2H-moly disulfide, cobalt-on-molybdenum substitution by r2SCAN+rVV10 with HSE06 band edges (remark: less sure for a partly filled d or f shell; this method missed its lab check) => transition level above valence band (0/-1) 0.68 eV, transition level below conduction band (0/-1) 0.80 eV, transition level above valence band (-1/-2) 1.02 eV, transition level below conduction band (-1/-2) 0.46 eV
HfZrO4 (P21), S on O's site, an ordered alloy, on the 2a site with 2 Zr + 1 Hf + 1 O neighbours at a mean 2.21 Å by G0W0 from r2SCAN + r2SCAN relaxation energies (remark: the host's gap may be too narrow; not converged with the cell's size; not checked against measurements) => transition level above valence band (+2/0) 1.92 eV
bixbyite diindium trioxide, iron-on-indium substitution, charge-state-specific ground-state geometry by DD-r2SCAN (remark: its two charges lie on unlike sites or axes; not checked against measurements) => transition level above valence band (+2/+1) 0.64 eV, pressure coefficient of the transition level's height above the valence band (+2/+1) 5 meV/GPa, pressure coefficient of the transition level's depth below the conduction band (+2/+1) 30 meV/GPa
excess Ru atom in non-crystalline Zn2SiO4, energetically preferred site of each cell, arithmetic mean over cells by r2SCAN+rVV10 on r2SCAN geometries (remark: not checked against measurements; a learned potential made the glass; charge or spin leaves the guest in some cells; inside a band) => transition level above valence band (0/-1) 3.07 eV
B4 zinc monoxide, iron-on-zinc substitution, charge-state-specific ground-state geometry by HSEsol (remark: one charge would lose its carrier to a band; not checked against measurements) => transition level above valence band (+1/0) 2.52 eV, pressure coefficient of the transition level's height above the valence band (+1/0) -4 meV/GPa, pressure coefficient of the transition level's depth below the conduction band (+1/0) 19 meV/GPa [observed: ZnO (P63mc): defect level below the conduction band 0.2 eV (for Fe, donor, Fe on Zn site, E2 level, apparent energy lowered by electric field, DLTS)]
Co_W point defect in suspended monolayer 2H-WS2 by dielectric-dependent range-separated hybrid r2SCAN (remark: such values missed their lab check) => transition level above valence band (+1/0) 0.70 eV, transition level below conduction band (+1/0) 2.23 eV, transition level relative to the vacuum level (+1/0) -5.73 eV, transition level above valence band (0/-1) 1.72 eV, transition level below conduction band (0/-1) 1.21 eV, transition level relative to the vacuum level (0/-1) -4.71 eV
zinc-blende gallium monoarsenide (F-43m), vanadium-on-gallium substitution, total spin moment of 2 μB in the 0 charge state and 3 μB in the -1 charge state by r²SCAN (remark: one charge would lose its carrier to a band; this method missed its lab check) => transition level above valence band (0/-1) 1.10 eV, transition level below conduction band (0/-1) -0.14 eV
an adatom of Y on free-standing monolayer 2H-MoSe2 by r2SCAN+rVV10 (remark: the same atoms are lower as another defect; such values missed their lab check) => transition level above valence band (+1/0) 1.01 eV, transition level below conduction band (+1/0) 0.56 eV, transition level relative to the vacuum level (+1/0) -4.57 eV, transition level above valence band (0/-1) 1.83 eV, transition level below conduction band (0/-1) -0.25 eV, transition level relative to the vacuum level (0/-1) -3.75 eV
C-for-S substitution in a suspended 2H Janus WSSe monolayer by rev-vdW-DF2 (remark: such values missed their lab check) => transition level above valence band (0/-1) 1.21 eV, transition level below conduction band (0/-1) 0.53 eV, transition level relative to the vacuum level (0/-1) -4.43 eV, transition level above valence band (-1/-2) 2.23 eV, transition level below conduction band (-1/-2) -0.48 eV, transition level relative to the vacuum level (-1/-2) -3.41 eV
β-trisilicon tetranitride, carbon–oxygen defect pair (C_N–O_i), charge-state-specific ground-state geometry by r²SCAN (remark: not checked against measurements) => transition level above valence band (0/-1) 0.84 eV, pressure coefficient of the transition level's height above the valence band (0/-1) -5 meV/GPa, pressure coefficient of the transition level's depth below the conduction band (0/-1) 20 meV/GPa
monoclinic hafnium(IV) oxide, carbon interstitial, net magnetization 1 μB (q = -3), 0 μB (q = -4), metastable geometry for q = -3 by HISS (remark: one charge is never the lowest (negative U); the same atoms are lower as another defect; an unsure charge correction; this method missed its lab check) => transition level above valence band (-3/-4) 4.59 eV, transition level below conduction band (-3/-4) 1.98 eV
cubic Y2O3 (Ia-3), interstitial P by HSE06 (remark: a lower state may be missing; the host's gap may be too narrow; this method missed its lab check) => transition level above valence band (+3/+1) 3.27 eV, transition level below conduction band (+3/+1) 2.39 eV, transition level above valence band (+1/-1) 3.73 eV, transition level below conduction band (+1/-1) 1.92 eV, transition level above valence band (-1/-3) 4.11 eV, transition level below conduction band (-1/-3) 1.54 eV
wurtzite GaN (P63mc), Li on Ga's site next to interstitial F, in its lowest form at each charge by r²SCAN (remark: the pair may not be bound; not checked against measurements) => transition level above valence band (-2/-3) 1.86 eV, pressure coefficient of the transition level's height above the valence band (-2/-3) 9 meV/GPa, pressure coefficient of the transition level's depth below the conduction band (-2/-3) 27 meV/GPa
ordered In0.75Al0.25As (P-43m), sulfur-on-arsenic substitution, chemically ordered alloy by DD-RSH-CAM + a hydrogenic model with r2SCAN's band mass (remark: spin-orbit coupling matters here, and is left out; this method missed its lab check) => transition level above valence band (+1/0) 1.15 eV, transition level below conduction band (+1/0) 0.00 eV
zinc-blende indium monoantimonide, nitrogen interstitial by HSE06 (remark: an unsure finite-size correction; a lower state may be missing; spin-orbit coupling matters here, and is left out; this method missed its lab check) => transition level above valence band (+1/0) 0.16 eV, transition level below conduction band (+1/0) 0.20 eV
Cd_W point defect in suspended monolayer 2H-WSe2 by rev-vdW-DF2 (remark: such values missed their lab check) => transition level above valence band (+1/0) 0.03 eV, transition level below conduction band (+1/0) 1.57 eV, transition level relative to the vacuum level (+1/0) -5.28 eV, transition level above valence band (0/-1) 0.88 eV, transition level below conduction band (0/-1) 0.72 eV, transition level relative to the vacuum level (0/-1) -4.43 eV
diamond cubic elemental silicon (Fd-3m), platinum interstitial, charge-state-specific ground-state geometry by r²SCAN (remark: one charge would lose its carrier to a band) => transition level above valence band (+1/0) -0.11 eV, pressure coefficient of the transition level's height above the valence band (+1/0) -6 meV/GPa, pressure coefficient of the transition level's depth below the conduction band (+1/0) -12 meV/GPa
β-gallium sesquioxide, phosphorus-on-oxygen substitution, charge-state-specific ground-state geometry by DD-r2SCAN (remark: its two charges lie on unlike sites or axes; not checked against measurements) => transition level above valence band (+1/-1) 3.86 eV, pressure coefficient of the transition level's height above the valence band (+1/-1) -2 meV/GPa, pressure coefficient of the transition level's depth below the conduction band (+1/-1) 47 meV/GPa
2H-aluminium nitride, boron-on-nitrogen substitution by G0W0 from r2SCAN + r2SCAN relaxation energies (remark: the host's gap may be too narrow; not converged with the cell's size; not checked against measurements) => transition level above valence band (-1/-2) 4.08 eV
α-TeO2 (P41212), Y on Te's site by HSE06 (remark: the host's gap may be too narrow; not checked against measurements) => transition level above valence band (+3/+2) 0.35 eV, transition level below conduction band (+3/+2) 3.86 eV
ceria (CeO2) (Fm-3m), Al on Ce's site by r2SCAN with HSE06 band edges (remark: r2SCAN misplaces the host's 4f levels; the host's gap may be too narrow; the carriers probably lie mostly on the host's atoms; this method missed its lab check) => transition level above valence band (+3/+2) 0.64 eV, transition level below conduction band (+3/+2) 2.99 eV, transition level above valence band (+2/+1) 1.05 eV, transition level below conduction band (+2/+1) 2.58 eV, transition level above valence band (+1/-1) 1.59 eV, transition level below conduction band (+1/-1) 2.04 eV
Ti on Hf's site in free-standing monolayer 1T-HfS2 by r2SCAN+rVV10 with spin–orbit coupling (remark: such values missed their lab check) => transition level above valence band (+2/0) -0.63 eV, transition level below conduction band (+2/0) 2.19 eV, transition level relative to the vacuum level (+2/0) -7.27 eV, transition level above valence band (0/-1) 1.45 eV, transition level below conduction band (0/-1) 0.11 eV, transition level relative to the vacuum level (0/-1) -5.19 eV
monoclinic zirconium(IV) oxide (P21/c), lithium-on-zirconium substitution, total spin moment of 0 μB in the -1 charge state and 1 μB in the -2 charge state by HSE06 (remark: one charge is never the lowest (negative U)) => transition level above valence band (-1/-2) 2.13 eV, transition level below conduction band (-1/-2) 3.16 eV
in-layer S interstitial in free-standing GaS monolayer by rev-vdW-DF2 (remark: the same atoms are lower as another defect; such values missed their lab check) => transition level above valence band (-1/-2) 3.11 eV, transition level below conduction band (-1/-2) -0.69 eV, transition level relative to the vacuum level (-1/-2) -3.33 eV
α-aluminum(III) oxide, cobalt interstitial, total spin moment of 0 μB in the -1 charge state and 1 μB in the -2 charge state by HSE06 => transition level above valence band (-1/-2) 7.80 eV, transition level below conduction band (-1/-2) 0.31 eV
Cr adatom defect in free-standing monolayer h-BN by HSE06 (remark: such values missed their lab check) => transition level above valence band (+1/0) 1.65 eV, transition level relative to the vacuum level (+1/0) -4.92 eV
α-tin(II) oxide (P4/nmm), silicon-on-tin substitution by HSE06 (remark: an unsure finite-size correction; a less sure level; a charge may not be stable; this method missed its lab check) => transition level above valence band (+2/+1) 0.19 eV, transition level below conduction band (+2/+1) 0.16 eV, transition level above valence band (+1/0) 0.24 eV, transition level below conduction band (+1/0) 0.11 eV
calcium difluoride (Fm-3m), arsenic-on-calcium substitution by G0W0 from r2SCAN + r2SCAN relaxation energies (remark: the host's gap may be too narrow; not converged with the cell's size; not checked against measurements) => transition level above valence band (+1/0) 7.20 eV, transition level above valence band (0/-1) 7.76 eV
cubic diamond (carbon), substitutional sodium impurity, charge-state-specific ground-state geometry by HSE06 (remark: the spin is unsure) => transition level above valence band (+1/0) 1.49 eV, pressure coefficient of the transition level's height above the valence band (+1/0) -1 meV/GPa, pressure coefficient of the transition level's depth below the conduction band (+1/0) 6 meV/GPa
4H-SiC (P63mc), Be on Si's site, on the hexagonal site of Si, net spin 2 μB at charge 0 and 1 μB at charge -1 by HSE06 (remark: the spin is unsure) => transition level above valence band (0/-1) 0.35 eV, transition level below conduction band (0/-1) 2.79 eV [observed: SiC (6H, P63mc): defect level above the valence band 0.6 eV (for Be, acceptor); SiC (phase not stated): defect level above the valence band 0.43 eV (for Be, acceptor, first of two levels, thermal activation energy at low concentration)]
low quartz (silicon(IV) oxide), arsenic-on-silicon substitution, total spin moment of 0 μB in the +1 charge state and 1 μB in the 0 charge state by HSE06 (remark: one charge is never the lowest (negative U)) => transition level above valence band (+1/0) 4.47 eV, transition level below conduction band (+1/0) 3.36 eV
wurtzite CdSe (P63mc), interstitial Ru by DD-RSH-CAM (remark: a lower state may be missing; spin-orbit coupling matters here, and is left out; less sure for a partly filled d or f shell; this method missed its lab check) => transition level above valence band (+2/+1) 0.58 eV, transition level below conduction band (+2/+1) 1.52 eV